Calculated properties

Within DFT (LDA), ordered Mg0.2Zn0.8S(11-20) (R3m) (3.9 Å thin film) is found to have a calculated direct band gap of 3.156 eV.
Within PBE0@PBE, a two-dimensional crystal of BrNSn2 (Pmn21) (2 layers thick) is found to have a calculated direct band gap of 1.500 eV.